Calculated properties

monolayer MgBr$_2$ on monolayer HfSe$_2$ (parallel, AbC BcA stacking), site order bottom to top, uppercase = anion, coherently strained layers; DFT-LDA (remark: not checked against measurements); energy of the valence band top measured from the vacuum level above -5.559 eV; E$_{CBM}$ w.r.t. the vacuum above the top surface -5.170 eV